compound  symmetry  system  functional  result
MoW5Ir4Ni2  Cm  +1.2% biaxial strain in the (001) plane  HSE06  calculated band gap 0.00 eV
CH4N2Se  P-421m  -  MACE-MPA-0+D3(BJ) (machine-learned potential)  volume 13.3 Å³/atom
Co₄Ni₃Pd₃  #156  -  PET-OMat-S (machine-learned potential)  volume 12.4 Å³/atom
Ga₂MgTe₄  #40  -  MACE-MPA-0 (machine-learned potential)  volume 33.6 Å³/atom